DFT results

compound	case	theory	largest angle subtended at Nb by Cl and O [°]
gaseous NbCl4(OSiMe3)⁺	doublet, cation of: tetrachloro(trimethylsiloxo)niobium	ωB97X-D3(BJ)	106